1. gas-phase dissociative ionization e⁻ + AsH(NMe2) → AsH + NMe2⁺ + 2 e⁻: B2GP-PLYP-D3(BJ)//ωB97X-D3(BJ) (remark: not checked against measurements; a ground state's spin is unsure; the ion is taken intact, though it has a lower isomer) 0 K thermochemical threshold energy 11.19 eV
2. second transition state in the aqueous oxidation of the Si-Si bond of Si(AsH2)(SiH3)(OH)-SiH3 (a cluster model of silicon with arsenic) by HO2⁻, 3 further explicit waters, etchant at 1 mol/L, multistep oxidation; at this point: Si-O forms, Si-Si breaks, O-O breaks and H transfer: ωB97M-V/SMD//B3LYP-D4 Si(central)–Si(leaving) Wiberg index 0.70, intrinsic atomic orbital partial charge on the central silicon atom 0.87 e, IAO atomic charge on the departing Si atom 0.28 e
3. Langmuir–Hinshelwood step MoCl* + H* → Mo* + HCl* on Si-terminated Mo₅Si₃(110): rev-vdW-DF2 (remark: the saddle is mainly another motion than the bond's breaking) transition-state Mo–Cl bond length for the bond being broken 5.50 Å, chlorine-hydrogen distance in the activated complex (bond being formed) 1.31 Å, absolute value of the transition-state imaginary frequency, frozen slab 154 cm^-1, Bader charge on the adsorbate in the transition state (net) -0.02 e, ΔZPE‡ (forward) -0.03 eV
4. non-crystalline Ta₂O₅ with 4.7 surface OH groups per square nanometer, reaction O-H* + Hf(OtBu)4 → O-Hf(OtBu)3* + tBuOH (Hf(OtBu)4 = tetrakis(tert-butoxo)hafnium), 1.27 nm² supercell, gas pressure 10 Pa: transition-state theory on HSE06-D3(BJ)//r2SCAN+rVV10 (remark: r2SCAN+rVV10 missed its lab check on sticking probabilities; a higher saddle may lie on the way; a lower path may exist; crowded by its periodic images; one patch of a glass that a learned potential made; the slab has a lower form) lg(r_net / s⁻¹) per site, competing pathways excluded, T = 150 °C 4.1, lg(r_net / s⁻¹) per site, competing pathways excluded, T = 250 °C 4.0, lg(r_net / s⁻¹) per site, competing pathways excluded, T = 350 °C 4.0, lg(r_net / s⁻¹) per site, competing pathways excluded, T = 450 °C 4.0
5. Al2 Y1 (#227), Al_Y: RPBE + dilute-defect thermodynamics with r2SCAN vibrations (remark: not checked against measurements) log₁₀ of the thermal-equilibrium defect concentration per lattice site at 400 °C at exact stoichiometry -10.7, log₁₀ of the thermal-equilibrium defect concentration per lattice site at 400 °C for an 0.2 at.% Al excess -2.7, log₁₀ of the thermal-equilibrium defect concentration per lattice site at 400 °C for an 0.2 at.% Y excess -19.1
6. monoclinic (P21/c) HfO2 with In on 3.12% of the cation sites and Nb on 3.12% of the cation sites, stress-free, one quasi-random Hf30InNbO64 cell: r2SCAN mean strain-clamped static permittivity, electronic plus ionic 18.1, minimum principal value of the static relative permittivity tensor at fixed strain 14.8, ε_2^S (static, ε_1^S ≤ ε_2^S ≤ ε_3^S, principal values) 18.8, ε_max^S (static, largest principal value) 20.6
7. dissociative attachment of a free electron to CoF(OH) (gas phase, products Co(OH)⁻ and F): CCSD(T)//ωB97X-D3(BJ) (remark: not checked against measurements) 0 K thermochemical threshold energy 4.22 eV
8. MeSH adsorbed on bare W(110), coverage 0.88 per nm², reacted: split into CH3S (on W) and H (on W), 1 S-H bond opened: vdW-DF2 (remark: the same calculation in r2SCAN+rVV10 missed its lab check; other products may be lower) adsorption energy with surface reaction, referenced to the gas-phase molecule (exothermic negative) -2.33 eV